- cubic CaF2: AM05 mh* (harmonic average over directions) 1.944 m₀
- defect chalcopyrite Ga2ZnS4, -1% uniaxial strain parallel to [100]: HSE06@PBE theoretical direct gap Eg,dir 3.454 eV